SrPt3Ga2 (P6/mmm) by PET-MAD-S 1.6 (machine-learned potential) (remark: without LO-TO splitting) => top optical phonon 238 cm⁻¹
Rb2GeF4Br2 (I4/mmm) by SevenNet-0 (machine-learned potential) => volume 26.0 Å³ per atom
Hg4SnSe5 (I4/mmm) by mBEEF => energy of formation -0.05 eV per atom
ordered BaS0.75Se0.25 (Pm-3m) by PET-MAD-S 1.6+D3(BJ) (machine-learned potential) => lowest optical phonon at the zone centre (negative if imaginary) 62.78 cm⁻¹, mean lattice thermal conductivity at 300 K 7.879 W/(m K), mean lattice thermal conductivity at 300 K with a single isotope of each element 7.929 W/(m K)